compound; case; theory; remark; quadrupole coupling C_Q of ¹¹⁵In [MHz]
amorphous InGaZnO4 (a-InGaZnO4); "In atom (bonded to 5 O; 2.57 Å from the defect) at interstitial H (charge +1; as a hydroxyl; nearest metals Ga at 2.4 Å, In at 2.6 Å, Ga at 2.8 Å, Ga at 2.9 Å and Zn at 3.0 Å)"; HSE06 on r²SCAN geometries; "such values missed their lab check, which had only other elements; a learned potential made the glass; includes a lasting rearrangement of the glass"; -293